DFT results

- trigonal Al3 B3 N5 P1 [P3m1]: PBEsol+D3 reciprocal of the direction-averaged inverse hole effective mass 0.492 m0
- monoclinic Al1 In2 O6 Sc1 [Cm], -3% uniaxial strain along [100]: PBE calculated band-gap energy 2.3 eV
- monoclinic Ge1 In2 O7 Si1 [Cm], -0.75% uniaxial strain along [100]: PBE+D3(BJ) CBM effective mass 0.30 m0
- monoclinic Ga1 Mg1 N4 Sc1 Sn1 [Pm], +1.2% biaxial strain in the (100) plane: PBEsol (remark: doubtful) static dielectric constant 12
- rutile vanadium dioxide: r2SCAN Voigt-Reuss-Hill Poisson ratio ν_VRH 0.285, longitudinal sound velocity vl (polycrystalline) 9.301 km/s, transverse acoustic velocity vT in polycrystalline form 5.099 km/s, elastic-constant Debye temperature TD 793.0 K; vs experiment: VO2 (P21/c): Debye temperature = 700 K (calorimetric, from heat capacity at 50-100 K, vacuum adiabatic calorimetry)
- trigonal Cd1 Hg1 Te3 Zn1 [P3m1]: r2SCAN mean atomic volume 33 Å³/atom
- rhombohedral Bi1 Cu1 O3 [R-3c], at 6 GPa: PBE+D3 mean atomic volume 13 Å³/atom
- Sn1 Ta1 Te6 Ti1, isolated sheet: LDA heat of formation -0.2 eV atom⁻¹
- Bi2RuFeO6 [R3], +6.75% shear strain between [1-100] and [0001]: r2SCAN calculated band-gap energy 0.0 eV
- PdPTe [Cm], -2% uniaxial strain along [100]: LDA unit-cell edge length a 6.769 angstrom, b-axis length 3.665 angstrom, c lattice constant 4.638 angstrom, ρ 7.662 g cm⁻³, average nearest-neighbor distance 2.456 angstrom, minimum distance from Te to its nearest neighbors 2.626 angstrom
- tetragonal Bi2 Ca1 Mn1 [P4/nmm]: MACE-MPA-0 (machine-learned potential) heat of formation -0.3 eV atom⁻¹
- orthorhombic Ge1 O8 Si2 Sn1 [Pmmm]: PBE mean atomic volume 10 Å³/atom
- rock salt lithium hydride, -3% biaxial strain in the (111) plane, other dimensions held: HSE06@PBE calculated min. direct gap 3.925 eV
- tetragonal K2Si2O5 (potassium disilicate) [I41/a]: MACE-MPA-0 (machine-learned potential) Voigt–Reuss–Hill shear modulus 26.26 GPa, polycrystalline Young's modulus (Hill) 69.65 GPa, elastic constant C11 115.5 GPa, elastic constant C12 38.21 GPa, elastic constant C13 50.01 GPa, elastic constant C33 93.89 GPa; vs experiment: K2Si2O5 (amorphous): shear modulus = 18 GPa, Young's modulus = 48.9 GPa
- orthorhombic Ag1 Li1 Nb1 Zr1 [Pmm2]: PBE (remark: without LO-TO splitting) highest phonon wavenumber at q = 0 (without LO–TO splitting) 432 cm-1
- VPtTe4 [P2/m]: PBE+D3(BJ) electronic DOS in a window of about ±0.2 eV centered on the Fermi energy 0.586 states/eV per atom, spin polarisation near the Fermi level 45.44 %, largest local magnetic moment (spin contribution) 1.612 Bohr magnetons